* wurtzite GaN (space group P63mc), B on Ga's site next to Ca on Ga's site, charge 0, spin 1/2, about Cs symmetry, nucleus: Ca with 4 N at 2.22 to 2.29 Å, part of the defect, 3.14 Å from the atom with the most spin: HSE06 hybrid DFT quadrupole coupling eQVzz/h of ⁴³Ca -1.75 MHz, field-gradient asymmetry η 0.38, net spin on the atom (in its Voronoi cell) 0.000 electrons